With rVV10, we obtain for As substituting for S (2-fold site) in stibnite Sb2S3 (Pnma) (1 in 24) a calculated energy gap between occupied and unoccupied states of 0.264 eV.
Calculations on the point defect Ag_Pd in TiPdSi (Pnma, No. 62) (on 1 of 8 sublattice sites) with AM05 yield a calculated energy gap between occupied and unoccupied states of 0.000 eV.
With HISS, we obtain for NaSr2RuO6 (P21/c, No. 14) a calculated energy gap between occupied and unoccupied states of 1.721 eV and a max. atomic spin moment ms of 0.546 μB.
With HSE06, we obtain for the point defect Mo_In^× in In2SnMoO8 (Cmmm, No. 65) (24-atom host supercell) a calculated energy gap between occupied and unoccupied states of 1.443 eV, a total magnetization of the cell of 1 μB and a max. atomic spin moment ms of 0.887 μB.
With PBEsol, we obtain for the point defect Pb_Ni^× in Na2NiPbO4 (P2/m, No. 10) (32-atom host supercell) a calculated energy gap between occupied and unoccupied states of 0.131 eV.
Calculations on the point defect In_Ge in AgCuHgGeTe4 (I-4, No. 82) (on 1 of 4 sublattice sites) with PBEsol yield a calculated energy gap between occupied and unoccupied states of 0.000 eV.
With HSE06, we obtain for the point defect V_Mg^× (site 2 of 2) in Mg2AgInS4 (Cm, No. 8) (32-atom host supercell) a calculated energy gap between occupied and unoccupied states of 0.000 eV.
Calculations on MgGa5AlN2P5 (P1, No. 1) (intermediate pair) with HSE06 yield a calculated energy gap between occupied and unoccupied states of 0.000 eV.
Calculations on a neutral As-on-Sb antisite (site 3 of 5) in In7PAsSb5 (P1) (28-atom cell) with HSE06 yield a calculated energy gap between occupied and unoccupied states of 0.100 eV.
Calculations on the point defect V_Si^× in Ge3Si2C3 (Fmm2, No. 42) (64-atom host supercell) with WC yield a calculated energy gap between occupied and unoccupied states of 0.178 eV.
With PBEsol, we obtain for the point defect Mo_Cd in chalcopyrite CdGeAs2 (on 1 of 8 sublattice sites) a calculated energy gap between occupied and unoccupied states of 0.000 eV.
Calculations on KInS (Cmcm, No. 63) with HSE06 yield a calculated energy gap between occupied and unoccupied states of 0.190 eV.
With GAM, we obtain for the point defect V_Sb^× (site 6 of 6) in Ga5Al3As2Sb6 (Pm, No. 6) (32-atom host supercell) a calculated energy gap between occupied and unoccupied states of 0.000 eV.
With DD-RSH-CAM, we obtain for Cl substituting for O (site 2 of 3) in Sr2ScNbO6 (P21/c) (1 in 24) a calculated energy gap between occupied and unoccupied states of 0.000 eV.
Calculations on LaScNiS3 (P21/m) with PBEsol yield a calculated energy gap between occupied and unoccupied states of 0.000 eV.
With HSE06, we obtain for Si substituting for Ga (site 1 of 2) in Ga3AlAs4 (P-4m2) (8.33% Si) (remark: doubtful: the k-mesh, or the interpolation on it, may be too coarse) a calculated energy gap between occupied and unoccupied states of 0.000 eV.
Calculations on the point defect V_Se^× in a sheet of Ta2Te2Se (30-atom host supercell) with PBEsol yield a calculated energy gap between occupied and unoccupied states of 0.000 eV.
Calculations on Be6Cd2Zn4Te11Br (Cm) (middle pair) with HSE06 yield a calculated energy gap between occupied and unoccupied states of 1.524 eV.
With GAM, we obtain for In5AsSb4 (I-4, No. 82) a calculated energy gap between occupied and unoccupied states of 0.000 eV.
Calculations on the point defect As_Te in Rb5NaO2Te (P4/mmm, No. 123) (on 1 of 4 sublattice sites) with AM05 yield a calculated energy gap between occupied and unoccupied states of 0.000 eV.
Calculations on the point defect V_As^× (next to 4 Al) in InAl3P2As2 (P3m1, No. 156) (32-atom host supercell) with B3PW91 yield a calculated energy gap between occupied and unoccupied states of 0.000 eV.
Calculations on a neutral Sn-on-Te antisite (next to 2 Ba and 4 Sn) in BaSn2Te3 (Pmc21) (24-atom cell) with HSE06 (remark: doubtful: the step to a band edge, which was taken from another method's bands, may not hold here) yield a calculated energy gap between occupied and unoccupied states of 0.000 eV.
With WC, we obtain for the point defect As_O (site 3 of 3) in SnTaO3 (C2, No. 5) (dopant: As, 16.7%) a calculated energy gap between occupied and unoccupied states of 0.000 eV.
Calculations on a neutral Si vacancy (site 1 of 2) in Ge7Si3 (I-4m2) (50-atom cell) with LDA yield a calculated energy gap between occupied and unoccupied states of 0.000 eV.
Calculations on the point defect V_Ag^× in KAgF4 (I4/mcm, No. 140) (24-atom host supercell) with HSE06 yield a calculated energy gap between occupied and unoccupied states of 1.357 eV, a total magnetization of the cell of 3 μB and a max. atomic spin moment ms of 0.604 μB.
Calculations on a neutral Mg-on-La antisite in MgLa2VO6 (R-3) (30-atom cell) with HSE06 yield a calculated energy gap between occupied and unoccupied states of 1.988 eV, a total magnetization of the cell of 2 μB and a max. atomic spin moment ms of 0.944 μB.
Calculations on the point defect Bi_Sn in MgAg2SnSe4 (I-42m, No. 121) (on 1 of 4 sublattice sites) with rev-vdW-DF2 yield a calculated energy gap between occupied and unoccupied states of 0.000 eV.
Calculations on the point defect Re_Ti in 1T-TiS2 (P-3m1, No. 164) (on 1 of 9 sublattice sites) with vdW-DF3-opt2 yield a calculated energy gap between occupied and unoccupied states of 0.000 eV.
Calculations on the point defect Au_Ti (site 1 of 2) in La4Ti3O12 (R-3, No. 148) (on 1 of 6 sublattice sites) with PBEsol yield a calculated energy gap between occupied and unoccupied states of 0.340 eV.
With AM05, we obtain for HgZn2SSe2 (P3m1) a calculated energy gap between occupied and unoccupied states of 0.055 eV.
With WC, we obtain for the point defect Cu_i^× in InGaAsSb (P-4m2, No. 115) (32-atom host supercell) a calculated energy gap between occupied and unoccupied states of 0.000 eV.
With LC-ωPBE, we obtain for the point defect V_Mn^× in MnCO3 (P2/c, No. 13) (40-atom host supercell) (remark: not the ground state) a calculated energy gap between occupied and unoccupied states of 5.165 eV, a total magnetization of the cell of 33 μB and a max. atomic spin moment ms of 4.624 μB.